First-principles data

* W₃VGeSi₇ (Cm, No. 8): PBEsol computed Eg 0.00 eV